Computed values

free-standing monolayer 1H-WSe2 with two Se vacancies, one in each face and as close as they can be, 79-atom supercell of the sheet
functional: r²SCAN+rVV10
E_HOMO − E_vac: -5.39 eV
ε_LUMO relative to E_vac: -4.09 eV

exchange reaction WOCl4(g) + AlH(CH3)2(g) → WH(O)Cl3(g) + Al(CH3)2Cl(g)
functional: transition-state theory with Eckart tunneling on CCSD(T)//ωB97X-D3(BJ)
remark: not checked against measurements; in ωB97M-V at 300 °C it's limited by collisions, so only an upper bound; one step's saddle wasn't found in DFT; overstated, as the saddle lies below the reactants; its basis overbinds saddles with such heavy atoms, so the barrier is probably too low
base-10 logarithm of the limiting high-pressure rate constant k∞ in cm³ molecule⁻¹ s⁻¹ at 100 °C: -9.5
base-10 logarithm of the limiting high-pressure rate constant k∞ in cm³ molecule⁻¹ s⁻¹ at 200 °C: -9.5
base-10 logarithm of the limiting high-pressure rate constant k∞ in cm³ molecule⁻¹ s⁻¹ at 300 °C: -9.4
base-10 logarithm of the limiting high-pressure rate constant k∞ in cm³ molecule⁻¹ s⁻¹ at 400 °C: -9.4

hydrolysis of Zr(OH)3–OZr(OH)3 (a cluster mimicking ZrO2) at the Zr–O bond promoted by NH3(aq), microsolvated by 3 additional H2O, c(etchant) = 1 mol/L, bond hydrolysis
functional: ωB97M-V/C-PCM//B3LYP-D4
remark: this method missed its lab check; in ωB97M-V/SMD it lies below a neighboring minimum, so is no barrier from that side; includes the metal's uptake of water; the metal may hold too few waters; forms with a further bridge, which can be much lower, were left out
ΔGTS relative to the free reactants for Zr–O bond scission at 25 °C: -44.8 kJ mol⁻¹

neutral Ar atom interacting with a neutral Lu atom in vacuum, lowest-lying state found, unrestricted orbitals
functional: scalar-relativistic r²SCAN
total spin squared ⟨S²⟩ at an interatomic distance of 3.5 Å: 0.89

BH2N(CH3)2 adsorbate on W(110)
functional: rev-vdW-DF2
change in zero-point energy upon adsorption: 0 eV
net QTAIM charge on the adsorbate: -0.65 e
ΔΦ upon adsorption (1 adsorbate per 1.14 nm²): -0.79 eV
highest harmonic vibrational frequency of the adsorbate: 3008 cm^-1

methylated amorphous SiO2 (a model of SiOCH), with 2.8 Si-CH3 and 1.4 OH per nm², reaction O-H* + RuCpEt(CO)2 → O-Ru(C5H5)(CO)2* + C2H6 (RuCpEt(CO)2 = dicarbonyl(cyclopentadienyl)(ethyl)ruthenium) at a full inhibitor layer of (dimethylamino)trimethylsilane (bound by SiMe3(NMe2) + H* → SiC3H9* + C2H7N; 0.7 per nm²), 1.45 nm² cell, gas at 10 Pa
functional: transition-state theory on r²SCAN+rVV10
remark: not checked against measurements; a higher saddle may lie on the way; an unconfirmed saddle; one patch of a glass that a learned potential made; the slab may have a lower form; with estimated vibrations
log10 of the site-normalised net rate (s⁻¹) at 150 °C, parallel reactions not considered: -27.5
log10 of the site-normalised net rate (s⁻¹) at 250 °C, parallel reactions not considered: -22.5
log10 of the site-normalised net rate (s⁻¹) at 350 °C, parallel reactions not considered: -19.1

the reaction Ru(acac)2* → Ru(CH3C(O)CHC(CH2)O)(acac)* + H* on Ru(10-11), acac: acetylacetonate
functional: RPBE//rev-vdW-DF2
reaction barrier measured from the adsorbed reactant: 0.41 eV

gas-phase bond cleavage in NbF2Cl2⁻ yielding NbFCl2 + F⁻
functional: ωB97M-V//ωB97X-D3(BJ)
remark: not checked against measurements; a ground state's spin is unsure
0 K dissociation energy: 4.19 eV